We ran r2SCAN on tetragonal cesium lithium bromide CsLiBr2 [P4/nmm] and found that its electronic permittivity by r2SCAN is 2.79.